Simulation summary

According to DFT-PBEsol, Zr₃Si₃N₈ (space group R3, rhombohedral) ((0001) plane strained biaxially by +2.4%, remaining dimensions unchanged) has a calculated electronic band gap of 2.35 eV.

According to DFT-PBEsol, intermetallic Ag₃Cu₃Sn₂ (space group P-6m2, hexagonal) has an E_f of 0.04 eV/atom.

According to DFT-r2SCAN, the tin manganese iron oxide SnMnFe₃O₇ (space group P6₃, hexagonal) has a largest local magnetic moment (spin contribution) of 3.660 Bohr magnetons.

At the DFT-r2SCAN level, TiSiCSn (space group Pmm2, orthorhombic) shows a calculated electronic band gap of 0.00 eV.